Calculated properties

Within r2SCAN meta-GGA, ZrTiSi2 (Pmn21) is found to have an ε2 at 3 eV excluding the intraband (Drude) term of 13 and an ε2 at 5 eV excluding the intraband (Drude) term of 12.

Within r2SCAN meta-GGA, Al₂La₅Ge₂ (Cmce) is found to have an ε2 at 0.5 eV excluding the intraband (Drude) term of 63, an ε2 at 0.75 eV excluding the intraband (Drude) term of 41, an ε2 at 1 eV excluding the intraband (Drude) term of 29, an ε2 at 1.25 eV excluding the intraband (Drude) term of 22, an ε2 at 1.5 eV excluding the intraband (Drude) term of 19 and an ε2 at 2 eV excluding the intraband (Drude) term of 17.

Within r2SCAN meta-GGA, RhCaSi₃ (I4mm) is found to have an ε2 at 3 eV excluding the intraband (Drude) term of 12 and an ε2 at 5 eV excluding the intraband (Drude) term of 7.9.

Au₄CaGe (Pmma) was studied in r2SCAN meta-GGA, where its ε2 at 0.5 eV excluding the intraband (Drude) term equals 74, its ε2 at 0.75 eV excluding the intraband (Drude) term equals 53, its ε2 at 1 eV excluding the intraband (Drude) term equals 40, its ε2 at 1.25 eV excluding the intraband (Drude) term equals 25, its ε2 at 1.5 eV excluding the intraband (Drude) term equals 21 and its ε2 at 2 eV excluding the intraband (Drude) term equals 18.

Within r2SCAN meta-GGA, Sn₅Cu₆Yb₃ (Immm) is found to have an ε2 at 0.5 eV excluding the intraband (Drude) term of 72, an ε2 at 0.75 eV excluding the intraband (Drude) term of 49, an ε2 at 1 eV excluding the intraband (Drude) term of 34, an ε2 at 1.25 eV excluding the intraband (Drude) term of 27, an ε2 at 1.5 eV excluding the intraband (Drude) term of 24 and an ε2 at 2 eV excluding the intraband (Drude) term of 18.

Within r2SCAN meta-GGA, AuPt₂Sc₂ (P4/mbm) is found to have an ε2 at 3 eV excluding the intraband (Drude) term of 12 and an ε2 at 5 eV excluding the intraband (Drude) term of 9.1.

Within r2SCAN meta-GGA, Ca5Cu2Au (I4/mcm) is found to have an ε2 at 0.5 eV excluding the intraband (Drude) term of 60, an ε2 at 0.75 eV excluding the intraband (Drude) term of 52, an ε2 at 1 eV excluding the intraband (Drude) term of 41, an ε2 at 1.25 eV excluding the intraband (Drude) term of 24, an ε2 at 1.5 eV excluding the intraband (Drude) term of 16 and an ε2 at 2 eV excluding the intraband (Drude) term of 8.5.

Within r2SCAN meta-GGA, TlCu4S3 (P4/mmm) is found to have an ε2 at 3 eV excluding the intraband (Drude) term of 4.8 and an ε2 at 5 eV excluding the intraband (Drude) term of 5.6.

SnZnRhNi (F-43m) was studied in r2SCAN meta-GGA, where its ε2 at 3 eV excluding the intraband (Drude) term equals 9.6 and its ε2 at 5 eV excluding the intraband (Drude) term equals 9.6.

Within r2SCAN+rVV10, Bi2AsS (R-3m) is found to have an ε2 at 3 eV excluding the intraband (Drude) term of 9.4 and an ε2 at 5 eV excluding the intraband (Drude) term of 2.2.

In₂Cu₂Rh₂ZrHf (P-4m2) was studied in r2SCAN meta-GGA, where its ε2 at 3 eV excluding the intraband (Drude) term equals 14 and its ε2 at 5 eV excluding the intraband (Drude) term equals 10.

Within r2SCAN meta-GGA, PdVNb (P-1) is found to have an ε2 at 0.5 eV excluding the intraband (Drude) term of 98, an ε2 at 0.75 eV excluding the intraband (Drude) term of 66, an ε2 at 1 eV excluding the intraband (Drude) term of 55, an ε2 at 1.25 eV excluding the intraband (Drude) term of 45, an ε2 at 1.5 eV excluding the intraband (Drude) term of 36 and an ε2 at 2 eV excluding the intraband (Drude) term of 31.

Within r2SCAN meta-GGA, NbTiSi₂P₂ (P4mm) is found to have an ε2 at 3 eV excluding the intraband (Drude) term of 24 and an ε2 at 5 eV excluding the intraband (Drude) term of 18.

Within r2SCAN meta-GGA, MoNbTa (Fmm2) is found to have an ε2 at 3 eV excluding the intraband (Drude) term of 18 and an ε2 at 5 eV excluding the intraband (Drude) term of 19.

Within r2SCAN meta-GGA, SnInCu₂S₄ (I-42m) is found to have an ε2 at 0.5 eV excluding the intraband (Drude) term of 0.00, an ε2 at 0.75 eV excluding the intraband (Drude) term of 0.23, an ε2 at 1 eV excluding the intraband (Drude) term of 2.5, an ε2 at 1.25 eV excluding the intraband (Drude) term of 4.3, an ε2 at 1.5 eV excluding the intraband (Drude) term of 7.2 and an ε2 at 2 eV excluding the intraband (Drude) term of 2.9.

copper germanium telluride (Imm2) was studied in r2SCAN+rVV10, where its ε2 at 3 eV excluding the intraband (Drude) term equals 9.8 and its ε2 at 5 eV excluding the intraband (Drude) term equals 8.3.

Au₁₀BaSb (Pmmm) was studied in r2SCAN meta-GGA, where its ε2 at 3 eV excluding the intraband (Drude) term equals 11 and its ε2 at 5 eV excluding the intraband (Drude) term equals 5.5.

Within r2SCAN meta-GGA, Rh₂NiCaC (P4/mmm) is found to have an ε2 at 0.5 eV excluding the intraband (Drude) term of 21, an ε2 at 0.75 eV excluding the intraband (Drude) term of 29, an ε2 at 1 eV excluding the intraband (Drude) term of 33, an ε2 at 1.25 eV excluding the intraband (Drude) term of 45, an ε2 at 1.5 eV excluding the intraband (Drude) term of 35 and an ε2 at 2 eV excluding the intraband (Drude) term of 24.

Within r2SCAN meta-GGA, RuRhO₄ (I4₁md) is found to have an ε2 at 3 eV excluding the intraband (Drude) term of 6.2 and an ε2 at 5 eV excluding the intraband (Drude) term of 7.8.

Within r2SCAN meta-GGA, Al₂Pd₂La (P4/nmm) is found to have an ε2 at 0.5 eV excluding the intraband (Drude) term of 99, an ε2 at 0.75 eV excluding the intraband (Drude) term of 53, an ε2 at 1 eV excluding the intraband (Drude) term of 34, an ε2 at 1.25 eV excluding the intraband (Drude) term of 26, an ε2 at 1.5 eV excluding the intraband (Drude) term of 17 and an ε2 at 2 eV excluding the intraband (Drude) term of 11.

Within r2SCAN meta-GGA, La4ZnGa3 (I4/mmm) is found to have an ε2 at 0.5 eV excluding the intraband (Drude) term of 22, an ε2 at 0.75 eV excluding the intraband (Drude) term of 24, an ε2 at 1 eV excluding the intraband (Drude) term of 39, an ε2 at 1.25 eV excluding the intraband (Drude) term of 43, an ε2 at 1.5 eV excluding the intraband (Drude) term of 36 and an ε2 at 2 eV excluding the intraband (Drude) term of 24.

Within r2SCAN meta-GGA, Cu₂Ge (P4/nmm) is found to have an ε2 at 0.5 eV excluding the intraband (Drude) term of 73, an ε2 at 0.75 eV excluding the intraband (Drude) term of 47, an ε2 at 1 eV excluding the intraband (Drude) term of 28, an ε2 at 1.25 eV excluding the intraband (Drude) term of 15, an ε2 at 1.5 eV excluding the intraband (Drude) term of 9.0 and an ε2 at 2 eV excluding the intraband (Drude) term of 5.8.

IrTcCeSi₂ (I-4m2) was studied in r2SCAN meta-GGA, where its ε2 at 3 eV excluding the intraband (Drude) term equals 12 and its ε2 at 5 eV excluding the intraband (Drude) term equals 9.7.

Within r2SCAN meta-GGA, In₆MgY₅ (Immm) is found to have an ε2 at 3 eV excluding the intraband (Drude) term of 13 and an ε2 at 5 eV excluding the intraband (Drude) term of 7.0.